SnZnCa (space group P6₃/mmc, No. 194), Mössbauer hyperfine parameters of 119Sn by DFT-r2SCAN => isomer shift (IS) at the Sn site relative to CaSnO₃ or SnO₂ 1.71 mm/s, nuclear quadrupole splitting of Sn 0.31 mm/s, electric field gradient Vzz at Sn -3.69 ×10²¹ V/m², electric field gradient asymmetry η at the tin nucleus 0.00
ZnCa₃N (space group Pm-3m, No. 221) by DFT-r2SCAN => bulk elastic modulus 51 GPa
monoclinic BaBiO3 (space group C2/m) by DFT-r2SCAN => O 2p orbital occupancy per atom 5.1, VBM-referenced center of mass of the occupied O 2p partial DOS -2.84 eV
In₅Mn (space group I4/mcm, No. 140) by DFT-r2SCAN => mean atomic volume 24 Å^3/atom
Ru₂CoHfC (space group P4/mmm, No. 123) by DFT-r2SCAN => C 2p orbital occupancy per atom 3.2, EF-referenced center of mass of the occupied C 2p partial DOS -6.08 eV
IrAg₃Cl₈ (space group C222, No. 21) by r2SCAN+rVV10 => silver 4d density of states at the Fermi energy per eV per silver atom 0.37, iridium 5d density of states at the Fermi energy per eV per iridium atom 0.69, chlorine 3p density of states at the Fermi energy per eV per chlorine atom 0.25
Al₂MnTl₃Te₆ (space group C2/m, No. 12) by r2SCAN+rVV10 => magnitude of the spin contribution to the manganese magnetic moment in the presence of SOC 4.28 μB, net spin moment with SOC 4.49 μB per formula unit
RbCs₂BAs₂ (space group C2/c, No. 15) by r2SCAN+rVV10 => electric field gradient Vzz at Cs 6.52 ×10²¹ V/m², electric field gradient asymmetry η at the cesium nucleus 0.56, abs(CQ) for Cs 0.541 MHz, maximum cesium nuclear quadrupole resonance (NQR) frequency 0.112 MHz, electric field gradient Vzz at Rb -2.12 ×10²¹ V/m², electric field gradient asymmetry η at the rubidium nucleus 0.64
HfMg₄Sc (space group P4/mmm, No. 123) by DFT-r2SCAN => net spin moment 0.0 μB/atom
Mo₂TaO₆ (space group P4₂nm, No. 102) by r2SCAN+U => electric field gradient Vzz at Ta 15.2 ×10²¹ V/m², electric field gradient asymmetry η at the tantalum nucleus 0.36, abs(CQ) for Ta 1167 MHz, maximum tantalum nuclear quadrupole resonance (NQR) frequency 247 MHz
B19 RhMo by DFT-r2SCAN => worst-axis ρ0λ 7.40 ×10⁻¹⁶ Ω m²
V₂Tl₃Cl₉ (space group Cm, No. 8) by r2SCAN+U+rVV10 => energy above the hull (EAH) 0.0 meV atom⁻¹, ρ 4.86 g cm⁻³, formation enthalpy with spin-orbit coupling -1.350 eV atom⁻¹
AgCa₃Ge₃ (space group Cmcm, No. 63) by DFT-r2SCAN => ħω_p (intraband, unscreened) 2.53 eV, minimum unscreened ħω_p over polarizations 0.68 eV, lowest plasmon excitation energy 13.27 eV, interband threshold energy Eib 0.38 eV, αs (opaque sample) 52 %, daylight transmittance of a 10 nm film 27 %
MgH₂ (magnesium hydride) (space group Pnma, No. 62) by DFT-r2SCAN => Bader partial charge averaged over Mg sites 1.71 e, Bader partial charge averaged over H sites -0.85 e
CaV₂O₆ (calcium metavanadate) (space group C2/m, No. 12) by DFT-r2SCAN => electron mass parallel to the b-axis 1.4 m_e, me* (16° from a*) 3.6 m_e, electron effective mass me* at 16° from c 27 m_e
RuCs₄O₄ (space group C2/m, No. 12) by r2SCAN+rVV10 => stiffness coefficient c11 49.1 GPa, stiffness coefficient c12 27.0 GPa, stiffness coefficient c13 20.9 GPa, stiffness coefficient c22 73.7 GPa, stiffness coefficient c23 15.9 GPa, stiffness coefficient c33 56.4 GPa
BiSr₄P₂ (space group I-42d, No. 122) by r2SCAN+rVV10 => Bi 6s orbital occupancy per atom 1.8, EF-referenced center of mass of the occupied Bi 6s partial DOS -9.71 eV, Bi 6p orbital occupancy per atom 4.7, EF-referenced center of mass of the occupied Bi 6p partial DOS -0.95 eV, P 3p orbital occupancy per atom 4.8, EF-referenced center of mass of the occupied P 3p partial DOS -0.98 eV
Mo₅Ta₄Ti (space group P4/mmm, No. 123) by DFT-r2SCAN => Fermi-level density of states g(EF) in the presence of SOC 0.93 per eV per atom
Ba3Ce2O5Cl2 (space group I4/mmm) by r2SCAN+U => energy above the hull (EAH) 57 meV atom⁻¹, ρ 5.25 g cm⁻³
In₂Pd₂Ba (space group I4/mmm, No. 139) by DFT-r2SCAN => width of the hyperbolic region 0.00 eV, interband ε2 averaged over 800–2500 nm 32
WSrBa₂O₆ (space group P2₁/c, No. 14) by DFT-r2SCAN => Ba 5p orbital occupancy per atom 5.9, VBM-referenced center of mass of the occupied Ba 5p partial DOS -10.70 eV, W 5d orbital occupancy per atom 3.0, VBM-referenced center of mass of the occupied W 5d partial DOS -3.68 eV, O 2p orbital occupancy per atom 5.1, VBM-referenced center of mass of the occupied O 2p partial DOS -1.66 eV
Ag₅IrCa₆ (space group Cmmm, No. 65) by DFT-r2SCAN => Bader partial charge averaged over Ca sites 1.33 e, Bader partial charge averaged over Ir sites -2.13 e, Bader partial charge averaged over Ag sites -1.16 e
IrZrP (space group Pnma, No. 62) by DFT-r2SCAN => worst-axis ρ0λ 108 ×10⁻¹⁶ Ω m²
AgAu2GaTe4 (space group I-42m) by r2SCAN+rVV10 => Bader partial charge averaged over Ag sites 0.11 e, Bader partial charge averaged over Au sites -0.25 e, Bader partial charge averaged over Ga sites 0.64 e, Bader partial charge averaged over Te sites -0.06 e